Computed values

Q: What does DFT-HSE06 give for the S-O pair (S_N–O_N) in aluminum nitride (AlN) (charge +1, spin 1/2, about C1 symmetry, nucleus: N with 4 Al at 1.86 to 1.89 Å, 3.29 Å from the atom with the most spin) (remark: this charge is never the stable one)?
A: The principal component of A(¹⁴N) with the smallest absolute value is 26.7 MHz, the ¹⁴N principal hyperfine coupling constant (middle by magnitude) is 26.9 MHz, the ¹⁴N HFC tensor principal value of greatest magnitude is 34.8 MHz and the core-polarization contribution to the ¹⁴N isotropic hyperfine coupling constant is -2.05 MHz.

Q: What does DFT-HSE06 give for the Si-Si pair (Si_B–Si_B) in h-boron nitride (at the measured lattice, charge +1, spin 1/2, about C1 symmetry, nucleus: N with 2 B at 1.43 to 1.44 Å and 1 Si at 1.70 Å, 1.7 Å from the atom with the most spin)?
A: The principal component of A(¹⁴N) with the smallest absolute value is 15.6 MHz, the ¹⁴N principal hyperfine coupling constant (middle by magnitude) is 15.9 MHz, the ¹⁴N HFC tensor principal value of greatest magnitude is 25.2 MHz and the core-polarization contribution to the ¹⁴N isotropic hyperfine coupling constant is -2.59 MHz.